Simulation summary

Compound, Theory, Remark, Result
P63/mmc V2AlC(0001) grown on Fd-3m MgAl2O4(111), r2SCAN+rVV10, -, shortest interatomic distance across the interface 2.06 Å
Au3Al/a-HfO2 stack, r2SCAN with HSE06 band edges, a learned potential made the glass; doubtful, Schottky barrier height for holes 3.77 eV